Calculated properties

| compound | symmetry | case | method | remark | result |
|---|---|---|---|---|---|
| RhSi | Pnma | Ni on Rh's site | PBEsol | not checked against measurements | formation energy relative to that of Ni's most stable site (extreme Rh-rich limit, where a native defect costs no energy) 1.26 eV; formation energy relative to that of Ni's most stable site (extreme Si-rich limit, where a native defect costs no energy) 0.00 eV; formation energy relative to that of Ni's most stable site (chemical potentials midway between their two extremes) 0.00 eV |
| tetragonal CuAl2 | I4/mcm | Ni replacing Al (NiAl) | r2SCAN | not checked against measurements | formation energy relative to that of Ni's most stable site (extreme Cu-rich limit, where a native defect costs no energy) 0.68 eV; formation energy relative to that of Ni's most stable site (extreme Al-rich limit, where a native defect costs no energy) 2.02 eV; formation energy relative to that of Ni's most stable site (chemical potentials midway between their two extremes) 1.35 eV |
| orthorhombic ZrSi2 | Cmcm | Ni replacing Si (NiSi), Si site, Wyckoff 4c, nearest neighbor Si, d_NN = 2.39 Å | PBEsol | not checked against measurements | formation energy relative to that of Ni's most stable site (extreme Zr-rich limit, where a native defect costs no energy) 0.07 eV; formation energy relative to that of Ni's most stable site (extreme Si-rich limit, where a native defect costs no energy) 1.45 eV; formation energy relative to that of Ni's most stable site (chemical potentials midway between their two extremes) 0.07 eV |
| cubic Mo3Si | Pm-3n | Ni replacing Si (NiSi) | RPBE | not checked against measurements | formation energy relative to that of Ni's most stable site (extreme Mo-rich limit, where a native defect costs no energy) 0.00 eV; formation energy relative to that of Ni's most stable site (extreme Si-rich limit, where a native defect costs no energy) 1.16 eV; formation energy relative to that of Ni's most stable site (chemical potentials midway between their two extremes) 0.00 eV |
| tetragonal WSi2 | I4/mmm | Ni replacing W (NiW) | RPBE | not checked against measurements | formation energy relative to that of Ni's most stable site (extreme W-rich limit, where a native defect costs no energy) 4.23 eV; formation energy relative to that of Ni's most stable site (extreme Si-rich limit, where a native defect costs no energy) 0.00 eV; formation energy relative to that of Ni's most stable site (chemical potentials midway between their two extremes) 0.59 eV |
| cubic RuSi | Pm-3m | Ni replacing Si (NiSi) | r2SCAN | not checked against measurements; it's magnetic in only some functionals | formation energy relative to that of Ni's most stable site (extreme Ru-rich limit, where a native defect costs no energy) 0.22 eV; formation energy relative to that of Ni's most stable site (extreme Si-rich limit, where a native defect costs no energy) 1.68 eV; formation energy relative to that of Ni's most stable site (chemical potentials midway between their two extremes) 0.95 eV |
| tetragonal Al3Zr | I4/mmm | Ni replacing Al (NiAl), Wyckoff position 4c (Al), D0_23 phase | r2SCAN | not checked against measurements | formation energy relative to that of Ni's most stable site (extreme Al-rich limit, where a native defect costs no energy) 0.93 eV; formation energy relative to that of Ni's most stable site (extreme Zr-rich limit, where a native defect costs no energy) 0.00 eV; formation energy relative to that of Ni's most stable site (chemical potentials midway between their two extremes) 0.00 eV |
| cubic Al3Sc | Pm-3m | Ni replacing Al (NiAl) | RPBE | not checked against measurements | formation energy relative to that of Ni's most stable site (extreme Al-rich limit, where a native defect costs no energy) 0.24 eV; formation energy relative to that of Ni's most stable site (extreme Sc-rich limit, where a native defect costs no energy) 0.00 eV; formation energy relative to that of Ni's most stable site (chemical potentials midway between their two extremes) 0.00 eV |